Calculated properties

Li2BaSiS4 (I-42m, No. 121), at T = 600 K / r2SCAN / frequency below which heat is carried in 100 nm grains (50%): 58 cm-1 / frequency below which heat is carried in 100 nm grains (90%): 186 cm-1
RbScO2 (rubidium scandium oxide) (P63/mmc, No. 194), at T = 300 K / r2SCAN / frequency below which heat is carried in 100 nm grains (50%): 125 cm-1 / frequency below which heat is carried in 100 nm grains (90%): 298 cm-1
Ho2HfS5 (Pnma), at 300 K / r2SCAN / frequency below which heat is carried in 100 nm grains (50%): 53 cm-1 / frequency below which heat is carried in 100 nm grains (90%): 129 cm-1
BaGd2Sc2O7 (barium gadolinium scandium oxide) (P42/mnm, No. 136), at T = 600 K / r2SCAN / frequency below which heat is carried in 100 nm grains (50%): 54 cm-1 / frequency below which heat is carried in 100 nm grains (90%): 309 cm-1
Na5TaO5 (C2/c), at 600 K / r2SCAN / frequency below which heat is carried in 100 nm grains (50%): 62 cm-1 / frequency below which heat is carried in 100 nm grains (90%): 391 cm-1
half-Heusler HfNiSn, at T = 600 K / r2SCAN / frequency below which heat is carried in 100 nm grains (50%): 89 cm-1 / frequency below which heat is carried in 100 nm grains (90%): 157 cm-1
Ag3FeV2O8 (silver iron vanadium oxide) (C2/c, No. 15), at T = 300 K / r²SCAN+U / frequency below which heat is carried in 100 nm grains (50%): 67 cm-1 / frequency below which heat is carried in 100 nm grains (90%): 382 cm-1
ZnFe(PO4)2 (P21/m, No. 11), at T = 300 K / r²SCAN+U / frequency below which heat is carried in 100 nm grains (50%): 67 cm-1 / frequency below which heat is carried in 100 nm grains (90%): 206 cm-1
CdGa2SnAs4 (cadmium gallium tin arsenide) (I-42m, No. 121), at T = 600 K / r²SCAN+rVV10 / frequency below which heat is carried in 100 nm grains (50%): 50 cm-1 / frequency below which heat is carried in 100 nm grains (90%): 127 cm-1
Sr4N2S (Cmcm), at 300 K / r2SCAN / frequency below which heat is carried in 100 nm grains (50%): 68 cm-1 / frequency below which heat is carried in 100 nm grains (90%): 219 cm-1
Tb2OS2 (P21/c, No. 14), at T = 300 K / r2SCAN / frequency below which heat is carried in 100 nm grains (50%): 56 cm-1 / frequency below which heat is carried in 100 nm grains (90%): 160 cm-1
Y3NiAlS7 (yttrium nickel aluminum sulfide) (P63, No. 173), at T = 600 K / r2SCAN / frequency below which heat is carried in 100 nm grains (50%): 47 cm-1 / frequency below which heat is carried in 100 nm grains (90%): 116 cm-1
beta-VO(PO4) (Pnma), at 300 K / r2SCAN / frequency below which heat is carried in 100 nm grains (50%): 94 cm-1 / frequency below which heat is carried in 100 nm grains (90%): 369 cm-1
Cs2Pt3Se4 (cesium platinum selenide) (Fmmm, No. 69), at T = 300 K / r²SCAN+rVV10 / frequency below which heat is carried in 100 nm grains (50%): 41 cm-1 / frequency below which heat is carried in 100 nm grains (90%): 92 cm-1
SnGe2Se3 (P3m1), at 300 K / r²SCAN+rVV10 / frequency below which heat is carried in 100 nm grains (50%): 58 cm-1 / frequency below which heat is carried in 100 nm grains (90%): 135 cm-1
CaIn2Te4 (calcium indium telluride) (I422, No. 97), at T = 300 K / r²SCAN+rVV10 / frequency below which heat is carried in 100 nm grains (50%): 38 cm-1 / frequency below which heat is carried in 100 nm grains (90%): 165 cm-1
FeAs3O9 (Cc, No. 9), at T = 300 K / r²SCAN+U / frequency below which heat is carried in 100 nm grains (50%): 47 cm-1 / frequency below which heat is carried in 100 nm grains (90%): 171 cm-1
MgInAlTe4 (magnesium indium aluminum telluride) (I-4, No. 82), at T = 300 K / r²SCAN+rVV10 / frequency below which heat is carried in 100 nm grains (50%): 36 cm-1 / frequency below which heat is carried in 100 nm grains (90%): 75 cm-1
BaCa4Cu2N4 (P4/ncc), at 300 K / r2SCAN / frequency below which heat is carried in 100 nm grains (50%): 77 cm-1 / frequency below which heat is carried in 100 nm grains (90%): 200 cm-1
MnO2 (manganese oxide) (Fd-3m, No. 227), at T = 600 K / r²SCAN+U / frequency below which heat is carried in 100 nm grains (50%): 126 cm-1 / frequency below which heat is carried in 100 nm grains (90%): 336 cm-1
NiCN2 (P63/mmc, No. 194), at T = 300 K / r2SCAN / frequency below which heat is carried in 100 nm grains (50%): 135 cm-1 / frequency below which heat is carried in 100 nm grains (90%): 250 cm-1
Zr2N2S (P63/mmc), at 300 K / r2SCAN / frequency below which heat is carried in 100 nm grains (50%): 135 cm-1 / frequency below which heat is carried in 100 nm grains (90%): 263 cm-1
Zn2SnSe4 (zinc tin selenide) (I-42m, No. 121), at T = 600 K / r²SCAN+rVV10 / frequency below which heat is carried in 100 nm grains (50%): 42 cm-1 / frequency below which heat is carried in 100 nm grains (90%): 81 cm-1
ZnAl2Se2S2 (C2, No. 5), at T = 600 K / r2SCAN / frequency below which heat is carried in 100 nm grains (50%): 56 cm-1 / frequency below which heat is carried in 100 nm grains (90%): 112 cm-1